Simulation summary

- Mg₃ZnCd₂Te₆ in No. 8: DFT-PBEsol B0 40 GPa
- Ti₂PtNiGe₂ in No. 160: DFT-PBEsol B0 163 GPa
- Zr₃Si₃N₈ in No. 166: PET-OMat-S (machine-learned potential) B0 210 GPa
- Mg₄CoNi in No. 21: EAM (force field) (remark: doubtful: it relaxed to a cell whose proportions differ from the given one's by over 8%) B0 62 GPa
- Cs₂PbGeCl₆ in No. 225: DFT-PBE B0 24 GPa
- Si₉C in No. 160: Tersoff (force field) B0 141 GPa
- Ni₃In₂Bi₂ in No. 12: SevenNet-l3i5 (machine-learned potential) B0 89 GPa
- zinc-blende Sn₀.₅Si₀.₅: GFN1-xTB (tight binding) B0 64 GPa